{"formula": "PbCdSSe", "sg": "P3m1", "xc": "DFT (r2SCAN)", "hole mass (harmonic mean over directions) [m_e]": 0.540}
{"formula": "ordered Ge0.125Sn0.875", "sg": "P-43m", "xc": "DFT-PBEsol", "density of states within about 0.4 eV of the Fermi level [states/eV per atom]": 0.107}
{"formula": "Bi2O2Se", "sg": "I4/mmm", "case": "oxygen-site fluorine, on 1 of 10 sublattice sites", "xc": "PBEsol+D3", "calculated widest gap near the Fermi level [eV]": 0.477, "calculated gap between filled and empty levels [eV]": 0.000}
{"formula": "ordered Zn0.25Cd0.25Hg0.5S", "sg": "P-42m", "xc": "MACE-MPA-0 (machine-learned potential)", "shear modulus (Hill average) [GPa]": 17.97, "Young's modulus (Hill average) [GPa]": 48.45, "highest zone-centre vibration of the computed cell [cm⁻¹]": 271.7, "energy of mixing from CdHg3S4 and Zn3CdS4 in the P-43m structure [meV/atom]": 6.076, "Poisson's ratio (Hill average)": 0.348, "longitudinal speed of sound in a polycrystal [km/s]": 3.622}
{"formula": "titanium ruthenium germanide TiRuGe", "sg": "P4/nmm", "xc": "DFT-PBE", "density of states within about 0.2 eV of the Fermi level [states/eV per atom]": 0.446}
{"formula": "Hf2TiC3", "sg": "Cmmm", "xc": "PET-OMat-S (machine-learned potential)", "volume [Å³ per atom]": 11.8}
{"formula": "Zn2SeTe", "sg": "R3m", "case": "(11-20) surface, 4.1 Å film", "xc": "DFT (LDA)", "ionization potential [eV]": 5.81}
{"formula": "TiO2-II(010)", "sg": "Pbcn", "case": "5.5-Å-thick slab", "xc": "DFT-PBEsol", "electron affinity [eV]": 4.61, "experiment": "TiO2 (phase not stated): electron affinity = 4 eV"}
{"formula": "karrooite (MgTi2O5)", "sg": "Cmcm", "case": "(001) slab, 15.2-Å-thick slab", "xc": "DFT-PBEsol", "electron affinity [eV]": 4.06}
{"formula": "NbTe4", "sg": "P4/mcc", "xc": "DFT-PBE", "shear modulus (Hill average) [GPa]": 20.35, "Young's modulus (Hill average) [GPa]": 50.62, "elastic constant C11 [GPa]": 70.24, "elastic constant C12 [GPa]": 15.44, "elastic constant C13 [GPa]": 11.03, "elastic constant C33 [GPa]": 80.87}
{"formula": "tin platinum selenide Sn3PtSe8", "sg": "C2/m", "case": "two-dimensional structure, N = 2 layers", "xc": "DFT (LDA)", "calculated band gap [eV]": 0.77}
{"formula": "spinel CdCr2Se4", "sg": "Fd-3m", "case": "neutral Se interstitial, 28-atom cell", "xc": "DFT (LDA)", "remark": "doubtful: the moment doesn't fit the electron count, so bands are partly filled on this k-mesh", "net spin moment of the cell [μB]": 23.89, "largest spin moment on one atom [μB]": 3.329}
{"formula": "ordered Hf0.5Ti0.5VO4", "sg": "Immm", "xc": "DFT (r2SCAN)", "remark": "doubtful", "density of states within about 0.4 eV of the Fermi level [states/eV per atom]": 0.230, "spin polarisation near the Fermi level [%]": 99.06}
{"formula": "ordered Sc0.5Ga0.5N", "sg": "R-3m", "xc": "hybrid DFT (HSE06)", "calculated band gap [eV]": 2.68}
{"formula": "β-Si3N4", "sg": "P63/m", "case": "neutral silicon monovacancy, 28-atom supercell", "xc": "DFT-PBEsol", "mean outward shift of the defect site's first shell of neighbours [Å]": 0.108, "largest shift of a host atom [Å]": 0.155}
{"formula": "CdTeMoO6", "sg": "P-421m", "case": "two-dimensional structure, N = 2 layers", "xc": "rev-vdW-DF2", "remark": "doubtful: the result may have an error that comes from the set-up or the analysis", "mean electron mass [electron masses]": 1.44}
{"formula": "ordered In0.75Ga0.25P0.25As0.5Sb0.25", "sg": "Pm", "xc": "DFT-PBE", "energy of formation [eV per atom]": -0.23}
{"formula": "ZnN2O6", "sg": "Pa-3", "case": "zinc-site gold, on 1 of 4 sublattice sites", "xc": "MACE-MPA-0+D3(BJ) (machine-learned potential)", "substitution energy [eV]": 3.52}
{"formula": "zinc-blende SnC", "xc": "DFT-PBEsol", "lattice constant a [Å]": 5.034, "density [g/cm³]": 6.805, "mean distance to the nearest neighbour [Å]": 2.180, "mean distance from C to its 4 nearest neighbours [Å]": 2.180}
{"formula": "zirconium tantalum carbide ZrTaC2", "sg": "P4/mmm", "case": "(110) slab, 4.6-Å-thick slab", "xc": "DFT-PBE", "density of states within about 0.2 eV of the Fermi level [states/eV per atom]": 0.309}
{"formula": "scotlandite (PbSO3)", "case": "(010) slab, 10.6-Å-thick slab", "xc": "DFT (LDA)", "calculated smallest direct gap [eV]": 2.992}
{"formula": "beta-CdH2O2", "case": "two-dimensional structure, 1-layer", "xc": "r²SCAN+rVV10", "cleavage energy [J/m²]": 0.60}
{"formula": "Heusler MnNi2Sn(110)", "case": "6.3-Å-thick slab", "xc": "PET-OMat-S (machine-learned potential)", "surface energy [J/m²]": 1.29}
{"formula": "cesium mercury fluoride CsHgF3", "sg": "P4/mmm", "case": "+2% biaxial strain in the (001) plane", "xc": "HSE06@PBE", "calculated widest gap near the Fermi level [eV]": 2.473, "calculated gap between filled and empty levels [eV]": 2.473}
{"formula": "ordered PtSe1.75Te0.25", "sg": "Cm", "case": "two-dimensional structure, 1-layer", "xc": "PBE+D3(BJ)", "energy of formation [eV per atom]": -0.28}
{"formula": "ordered Sn0.125Si0.375Ge0.5", "sg": "P-43m", "xc": "PW91", "remark": "doubtful: it includes the strain energy of another functional's geometry", "energy of formation [eV per atom]": 0.06}
{"formula": "ordered PtGe0.5Si0.5(010)", "sg": "P21/m", "case": "7.3-Å-thick slab", "xc": "DFT-PBEsol", "work function [eV]": 4.81}
{"formula": "ordered PtGe0.25Si0.75", "sg": "Pm", "xc": "RPBE", "remark": "doubtful: it includes the strain energy of another functional's geometry", "energy of formation [eV per atom]": -0.54}
{"formula": "zirconium tin sulfide ZrSnS4", "sg": "P2/m", "xc": "rev-vdW-DF2", "lattice constant a [Å]": 5.840, "lattice constant b [Å]": 3.659, "lattice constant c [Å]": 6.433}
{"formula": "CdI2-type MgBr2", "case": "two-dimensional structure, N = 3 layers", "xc": "PBE+D3", "ionization potential [eV]": 7.20}
{"formula": "HfPtS2Se2(110)", "sg": "Imm2", "case": "15.8-Å-thick slab", "xc": "DFT (r2SCAN)", "remark": "doubtful: it includes the strain energy of another functional's geometry", "surface energy [J/m²]": 0.55}
{"formula": "BiPO4(001)", "sg": "Cmcm", "case": "7.2-Å-thick slab", "xc": "HSE06@PBE", "calculated smallest direct gap [eV]": 5.581}